First-principles data

According to HSE06 hybrid DFT, Hg2Br3F [C2/m] has a calculated VBM–CBM gap of 3.25 eV.